Simulation summary

oxygen vacancy near the a-HfO2/a-InGaZn4O7 interface, 5.4 Å into the amorphous HfO2 from interface 1, total charge +2, reaction: H in the O vacancy + H on a nearby anion → the vacancy + H2 | r2SCAN + transition-state theory with a kT/h prefactor (remark: one path at one site in one model; not checked against measurements) | lg(kf/s⁻¹), ZPE-corrected, at 125 °C -0.1 | lg(kf/s⁻¹), ZPE-corrected, at 400 °C 5.4 | log10 of the backward rate constant in s⁻¹, including ZPE correction, at 125 °C 9.7 | log10 of the backward rate constant in s⁻¹, including ZPE correction, at 400 °C 11.3
a Si dangling bond (backed by three Si) near the interface of HfO2 on Si(001), 0.7 Å into the Si from interface 2, the lower (001) face of Si against HfO2, total charge 0, reaction: Si• + H2 → Si-H + H | HSE06 + transition-state theory with a kT/h prefactor (remark: one path at one site in one model; the bonds that change differ from those named; the released atom ends up bonded, not free; this method missed its lab check) | lg(kf/s⁻¹), ZPE-corrected, at 125 °C 3.3 | lg(kf/s⁻¹), ZPE-corrected, at 400 °C 7.5 | log10 of the backward rate constant in s⁻¹, including ZPE correction, at 125 °C 3.5 | log10 of the backward rate constant in s⁻¹, including ZPE correction, at 400 °C 7.6
normal In-O bond near the amorphous SiO2/amorphous InGaZnO4 interface (model 2), 0.4 Å into the amorphous SiO2 from interface 1, total charge 0, reaction: In-O + H2O → In-OH + H-O | r2SCAN + transition-state theory with a kT/h prefactor (remark: one path at one site in one model; the bonds that change differ from those named; an end point may not be fully relaxed; the start differs between HSE06 and r2SCAN; not checked against measurements) | lg(kf/s⁻¹), ZPE-corrected, at 125 °C -5.3 | lg(kf/s⁻¹), ZPE-corrected, at 400 °C 2.4
three-coordinated Si defect (2 × N, 1 × O neighbors) near the interface of Si(001) with Si4O5N2, 1.9 Å into the amorphous Si4O5N2 from interface 1, total charge 0, reaction: Si-H + H′2 → Si-H′ + HH′ | HSE06 + transition-state theory with a kT/h prefactor (remark: one path at one site in one model; not checked against measurements) | lg(kf/s⁻¹), ZPE-corrected, at 125 °C -22.8 | lg(kf/s⁻¹), ZPE-corrected, at 400 °C -8.0 | log10 of the backward rate constant in s⁻¹, including ZPE correction, at 125 °C -23.4 | log10 of the backward rate constant in s⁻¹, including ZPE correction, at 400 °C -8.3
Si3≡C• dangling bond near the SiO2/4H-SiC polar-face interfaces, model 2, 0.8 Å into the 4H-SiC from interface 2, the C face, (000-1), of 4H-SiC against SiO2, total charge 0, reaction: C• + H2 → C-H + H | r2SCAN+rVV10 + transition-state theory with a kT/h prefactor (remark: one path at one site in one model; the same calculation in HSE06 missed its lab check) | lg(kf/s⁻¹), ZPE-corrected, at 125 °C 8.8 | lg(kf/s⁻¹), ZPE-corrected, at 400 °C 10.7 | log10 of the backward rate constant in s⁻¹, including ZPE correction, at 125 °C 9.4 | log10 of the backward rate constant in s⁻¹, including ZPE correction, at 400 °C 11.0
a Si dangling bond (backed by three O) near the interface of SiO2 on Si(001) (model 2), 2.6 Å into the amorphous SiO2 from interface 1, total charge 0, reaction: Si-H + HCl → Si-Cl + H2 | r2SCAN+rVV10 + transition-state theory with a kT/h prefactor (remark: one path at one site in one model; not checked against measurements) | lg(kf/s⁻¹), ZPE-corrected, at 125 °C -11.0 | lg(kf/s⁻¹), ZPE-corrected, at 400 °C -1.0 | log10 of the backward rate constant in s⁻¹, including ZPE correction, at 125 °C -17.7 | log10 of the backward rate constant in s⁻¹, including ZPE correction, at 400 °C -4.9
near-interface Si dangling bond backed by three O, SiO2 on Si0.75Ge0.25(110) strained to Si, 4.3 Å into the amorphous SiO2 from interface 2, total charge 0, reaction: Si• + HF → Si-F + H | RPBE + transition-state theory with a kT/h prefactor (remark: one path at one site in one model; not checked against measurements) | lg(kf/s⁻¹), ZPE-corrected, at 125 °C 6.5 | lg(kf/s⁻¹), ZPE-corrected, at 400 °C 9.4 | log10 of the backward rate constant in s⁻¹, including ZPE correction, at 125 °C -6.2 | log10 of the backward rate constant in s⁻¹, including ZPE correction, at 400 °C 1.8
silicon dangling bond with three silicon back bonds near the interface of HfO2 on SiO2/Si(001), 0.6 Å into the Si from interface 4, the lower (001) face of Si against SiO2, total charge 0, reaction: Si-H → H in one of that atom's back bonds | HISS + transition-state theory with a kT/h prefactor (remark: one path at one site in one model; the same calculation in HSE06 missed its lab check) | lg(kf/s⁻¹), ZPE-corrected, at 125 °C -7.5 | lg(kf/s⁻¹), ZPE-corrected, at 400 °C 1.1 | log10 of the backward rate constant in s⁻¹, including ZPE correction, at 125 °C 10.0 | log10 of the backward rate constant in s⁻¹, including ZPE correction, at 400 °C 11.4